Calculated properties

interstitial H in the near-interface region of the Al2O3/GaN(0001) system, a-Al2O3/GaN(000-1) (N face) interface 2, 2.0 Å into the a-Al2O3, 1 O bonded at q = +1, 2 Al bonded at q = -1 / HISS (remark: one site in one model; a metastable level in HSE06; its depth differs with its charge; the same calculation in HSE06 missed its lab check) / (0/-1) charge transition level above the VBM of GaN: 1.44 eV
H interstitial near SiO2 on both polar faces of GaN, 5.0 Å inside GaN from interface 1, where its (0001) Ga face meets SiO2, bonds to 1 N in charge state +1 and to 3 Ga in charge state -1 / HSE06 hybrid DFT (remark: one site in one model; a metastable level; this method missed its lab check) / (0/-1) charge transition level above the VBM of GaN: 1.91 eV / (0/-1) charge transition level below the CBM of GaN: 1.30 eV / Fermi level above the amorphous SiO2 VBM at which charge states 0 and -1 have equal formation energy: 2.93 eV / E_C − E_t (0/-1, a-SiO2): 4.54 eV